Simulation summary

r2SCAN ΔSCF on r2SCAN+rVV10 geometries gives a surface Ru atom (bonded to 6 Al and 4 Ru, and to O and C of the adsorbate; 0.1 Å above the adsorbate-free surface's top heavy atom; one of 2 alike) beside reacted tricarbonyl(2,3-dimethylbutadiene)ruthenium (split into C8H10O2Ru (on Al and Ru) and CO (on Ru)) on bare RuAl(110) surface (coverage 1.00 per nm²) (remark: its lab check passed, but had no case like this; other products may be lower) a core-level Ru 3d5/2 binding-energy shift (relative to the substrate's own line) of 0.21 eV, an initial-state part of the Ru 3d5/2 shift (relative to the substrate's own line) of 0.31 eV and a final-state (screening) part of the Ru 3d5/2 shift (relative to the substrate's own line) of -0.10 eV.

RPBE//rev-vdW-DF2 gives the reaction Ti(CH3CH(CH2)CH3)Cl3* → Ti(CH3C(CH2)CH3)Cl3* + H* on Al-terminated γ-TiAl(110) (remark: further bonds break past the saddle) an activation barrier from the adsorbed reactant of 0.76 eV.

HSE06 (partly with r2SCAN force constants) + T-matrix and Boltzmann transport gives a vacancy on O's site in monoclinic HfO2 (space group P21/c) (threefold O site, neutral, 1e20 defects/cm³, averaged over directions) (remark: the same calculation in r2SCAN missed its lab check; the host's anharmonic force constants fit less well than usual; a lower structure may have been missed; this charge state may not be the stable one) a lattice thermal conductivity at 200 K of 17.6 W/(m K), a lattice thermal conductivity at 400 K of 8.71 W/(m K) and a lattice thermal conductivity at 600 K of 5.99 W/(m K).

transition-state theory on PBE0-D3(BJ) on r2SCAN+rVV10 geometries predicts that one Cl2 molecule in porous OSG (SiCOH) with CH3/Si = 2/3 (Si27C18O45H54 cell) (remark: not checked against measurements; the glass is a bond-switching model; may hold only below about 10^4 Pa; for the intact gas, which may also react with the glass; uncertain by an order of magnitude or more; a real film may be far more permeable; in some cells what the saddle joins is unconfirmed, or one of the path's saddles is unconfirmed, so the barrier may be too low, or the top is approximate, as no saddle converged, or a lower path may be missing, or the barrier is only a lower bound for its path) has a log10 of the permeability in mol/(m s Pa) (dilute gas, 25 °C, median over 5 cells) of -10.9.

LC-ωPBE-D3(BJ)/SMD//B3LYP-D4 predicts that the aqueous cleavage of the Si-F bond of Si(SiH3)3-F (a cluster model of silicon after a halogen's etch) by HO2⁻ (keeping its O-O bond) (3 further explicit waters, etchant at 1 mol/L, an alternative to the lowest path found, associative path) (remark: this method missed its lab check; rough, as a constrained structure stands in for a saddle) has a Gibbs energy barrier at 25 °C (largest rise from the reactants or any minimum reached first) of 45.5 kJ/mol.

DFT (PBEsol) predicts that MgO:Ba (rock salt, 4 Ba_Mg in 16 f.u.) (one quasi-random cell, stress-free) (remark: not checked against measurements; the rock-salt cell is probably only metastable; the rock-salt cell is partly reconstructed) has an energy relative to 0.75 rock-salt MgO + 0.25 rock-salt BaO of 489.6 meV per formula unit.

DFT (r2SCAN) gives an O atom (bonded to 2 In and 2 Zn; 3.58 Å from the defect) at an O vacancy (charge 0; the missing O was bonded to 1 In and 3 Zn; nearest metals Zn at 1.7 Å, In at 1.9 Å, Zn at 1.9 Å, Zn at 2.2 Å and Zn at 3.0 Å) in a-InZnO (In:Zn = 1:3) (remark: not checked against measurements; a learned potential made the glass; it may ionize in a larger cell; with the core hole its sign may differ) an initial-state O 1s binding-energy shift (relative to its element's mean in the defect-free film) of 0.43 eV and an initial-state O 1s binding-energy shift (relative to the same atom without the defect) of -0.06 eV.

DFT (r2SCAN) predicts that wz-GaN with a cation-site Lu concentration of 16.7% ((0001) film at -3% biaxial strain, one quasi-random Ga40Lu8N48 cell) (remark: not checked against measurements) has a static permittivity perpendicular to c (at fixed strain) of 9.58 and a static permittivity along c (at fixed strain) of 11.02.

DFT (PBEsol) predicts that Al-doped anatase TiO2 with 2 Al on the Ti sublattice and 2 Li at interstitial sites per 8 f.u. (lowest arrangement found, stress-free) (remark: the same calculation in r2SCAN+rVV10 missed its lab check; these methods wrongly put other TiO2 phases below rutile) has an energy relative to the rutile phase of -106.5 meV per formula unit.

ωB97M-V//ωB97X-D3(BJ) predicts that gaseous ReS3 (name: rhenium trisulfide) has a Re 5d share of the extra electron's orbital in the relaxed anion of 76 %, a Re 6s share of the extra electron's orbital in the relaxed anion of 20 % and a root-mean-square radius of the extra electron's orbital in the relaxed anion of 1.4 Å.

r2SCAN on r2SCAN+rVV10 geometries gives the reaction Si-N + NH3 → Si-NH2 + H-N of one molecule with one Si-N bond in Si3N4 glass (at one 1.8 Å bond picked for a low transition state, with the attacked Si bonded to 4 N, and the leaving N to 3 Si at angles of 114° and 115° to the bond) (remark: barely checked against measurements; a learned potential made the glass; other bonds change too; probably about 0.2 eV too low, to judge by coupled cluster on molecules; includes the molecule's move from another atom, where it may react more easily; the attacked bond doesn't fully break) an activation barrier (from the molecule's lowest state beside the bond) of 1.66 eV.

rev-vdW-DF2 gives CH3Cl adspecies on the Si termination of Mo5Si3(110) (remark: this method missed its lab check on binding energies) a harmonic free energy of adsorption at 10 Pa (200 °C) of 0.70 eV, a harmonic free energy of adsorption at 10 Pa (300 °C) of 0.93 eV and a harmonic free energy of adsorption at 10 Pa (400 °C) of 1.16 eV.

r2SCAN+rVV10 gives the reaction Al(Me2amd)* + F* + H(Me2amd)(g) → Al(Me2amd)2* + HF(g) (Me2amd = N,N'-dimethylacetamidinate) at a top Al atom (originally bonded to 5 F) on glassy AlF3 (1.39 nm² cell) (remark: not checked against measurements; one site of one small amorphous model) a reaction energy of the ligand's uptake of 0.00 eV.

rev-vdW-DF2 predicts that the band of the Si-O stretch of O bonded to two Si (mixed with the O-Si stretch of SiH3 bonded to O; one mode per cell) at the reacting site before the step O-SiH3* + H2O → O-SiH2(OH)* + H2 (earlier: SiH3(NiPr2) binds at O-H and loses NiPr2 as HNiPr2) on hydroxylated (101) face of α-cristobalite SiO2 with 4.9 OH nm⁻² present as single silanols (1.6 nm² cell) (remark: not checked against measurements) has an infrared intensity (per cell, field normal to the surface) of 220 km/mol.

B2GP-PLYP-D3(BJ)//ωB97X-D3(BJ) predicts that the gas-phase dissociative ionization e⁻ + SnCl4(OMe2) → SnCl4⁺ + Me2O + 2 e⁻ (remark: not checked against measurements) has a thermochemical threshold energy at 0 K of 11.66 eV.

optB88-vdW//rev-vdW-DF2 predicts that CH adspecies on the Si termination of CoSi2(111) (remark: the same calculation in rev-vdW-DF2 missed its lab check) has a formation energy (against CH4(g) and H2(g)) of 1.95 eV.